First-principles data

PBEsol+SOC gives the (1 0 0) surface plane of tetragonal PuOF (P4/nmm) (7.8-Å-thick slab) (remark: doubtful) a N(E) within ~0.2 eV of EF of 1.570 states/eV per atom. DFT-PBEsol gives tetragonal Sc3Ir2Cu (P4/mmm) a N(E) within ~0.2 eV of EF of 0.437 states/eV per atom, a G_VRH of 66.00 GPa, a Young's modulus (Voigt–Reuss–Hill average) of 171.5 GPa, an elastic stiffness constant C11 of 243.2 GPa, an elastic stiffness constant C12 of 95.98 GPa and an elastic stiffness constant C13 of 105.3 GPa.